Simulation summary

Formula	System	Theory	Remark	Result
hydroxylated wurtzite ZnO(10-10) with 3.0 terminal OH, 3.0 bridging OH and 3.0 H2O per nm²	surface O atom (bonded to 2 H; accepting an H bond from O, donating an H bond to O, donating an H bond to S; 0.7 Å above the adsorbate-free surface's top heavy atom) beside reacted EtSH (split into C2H5S (on Zn) and H2O (with OH from the slab, with no bond to the surface)), areal coverage of 0.75 per square nanometer	r²SCAN+rVV10	other products may be lower	shortest O–H bond length 0.98 angstrom; longest O-H bond distance 0.99 angstrom; H···A distance as acceptor A in O–H···A 1.58 angstrom; H···O distance as donor D in D–H···O 1.75 angstrom; H···S distance as donor D in D–H···S 2.18 angstrom
OH-terminated m-ZrO2(-111) (4.5 bridging OH nm⁻²)	surface O atom (bonded to 2 H and Zr; donating an H bond to O; 0.5 Å above the adsorbate-free surface's top heavy atom) beside reacted 2,2,6,6-tetramethyl-3,5-heptanedione (enol) (split into C11H19O2 (on Zr) and H (on O)), areal coverage of 0.56 per square nanometer	r²SCAN+rVV10	other products may be lower	shortest O–H bond length 0.96 angstrom; longest O-H bond distance 1.00 angstrom; O–Zr bond length 2.30 angstrom; H···O distance as donor D in D–H···O 1.61 angstrom